Calculated properties

At the RPBE//rev-vdW-DF2 level, the reaction CHCO* → CHC* + O* on Ru(0001) precovered with 11.8 O per nm² (1.02 nm² cell) (remark: not checked against measurements; an adsorbed state may be short-lived) shows a ΔrE for separately adsorbed species of 1.08 eV.
According to r2SCAN+rVV10//rev-vdW-DF2, the reaction CCC* → C2* + C* on Mo(110) (remark: not checked against measurements) has a ΔrE for separately adsorbed species of -0.87 eV.